| Formula | Space group | Case | Theory | Remark | Surface formation energy [J/m2] |
|---|---|---|---|---|---|
| Ni5SnAs2 | Immm | (001) surface, 5.6 Å film | MS-PBEl | doubtful: it includes the strain energy of another functional's geometry | 1.3 |
| Hf3NbCN2 | Imm2 | (010) surface, 6.8 Å film | GAM | doubtful: it includes the strain energy of another functional's geometry | 1.3 |
| tetragonal Pd2RhV2 | I4/mmm, #139 | (110) facet, film thickness 7.6 Å | DFT-PBEsol | - | 2.6 |
| monoclinic ordered Cd0.8Hg0.2Te | Cm, #8 | (010) facet, film thickness 4.6 Å | PET-OMat-S (machine-learned potential) | - | 0.1 |
| tetragonal CuTiHf | P4/nmm, #129 | (001) facet, film thickness 10.6 Å | DFT-HSE06 | doubtful: it includes the strain energy of another functional's geometry | 2.7 |
| trigonal IrLaSbO6 | P312, #149 | (11-20) facet, film thickness 5.3 Å | DFT-PBEsol | - | 1.2 |
| tetragonal Ni2MoTi3 | P4/mmm, #123 | (110) facet, film thickness 8.7 Å | EAM (force field) | - | 1.7 |
| Nb5S2 | I4/mmm | (110) surface, 4.7 Å film | DFT-HSE06 | doubtful: it includes the strain energy of another functional's geometry | 1.6 |
| Ba3LaAg4 | P4/mmm | (110) surface, 8.3 Å film | DFT-r2SCAN | - | 0.5 |
| rhombohedral ordered AlAs0.6Sb0.4 | R3m, #160 | (11-20) facet, film thickness 8.3 Å | DFT (LDA) | doubtful: it includes the strain energy of another functional's geometry | 0.7 |
| hexagonal Zn2IrGe | P6_3/mmc, #194 | (0001) facet, film thickness 16.4 Å | DFT-r2SCAN | - | 1.2 |
| monoclinic tungsten diphosphide | - | (010) facet, film thickness 4.7 Å | DFT-HSE06 | doubtful: it includes the strain energy of another functional's geometry | 2.1 |
| YAlN2 | Pna21 | (100) surface, 11.9 Å film | DFT (LDA) | doubtful: it includes the strain energy of another functional's geometry | 1.6 |
| cubic Cu2ScMg | Fm-3m, #225 | (110) facet, film thickness 4.5 Å | optB88-vdW | doubtful: it includes the strain energy of another functional's geometry | 1.5 |
| Nb2Mo | I4/mmm | (100) surface, 8.0 Å film | DFT-PBEsol | - | 3.1 |
| K2HgTe2 | C2/m | (010) surface, 7.0 Å film | DFT (LDA) | doubtful: it includes the strain energy of another functional's geometry | 0.2 |